| Formula | Symmetry | Method | Formation enthalpy [eV per atom] |
|---|---|---|---|
| Li₂CrTi₂OF₁₄ | I4₁/a | r2SCAN+rVV10 | -3.12 |